Computed values

[HSE06 ΔSCF on r²SCAN+rVV10 geometries] α-Al2O3 (0001) (hydroxylated, bridging OH: 15.3 nm⁻²), Al atom (in C4H10AlO; bonded to O and C, and to 2 O of the surface) of the adsorbed product of the step O-H* + AlMe2(OiPr) → O-AlMe(OiPr)* + CH4, 0.73 nm⁻² coverage (remark: its lab check passed, but had no case like this; the product may have lower forms): core-level Al 2p3/2 binding-energy shift (relative to the substrate's own line) = -0.08 eV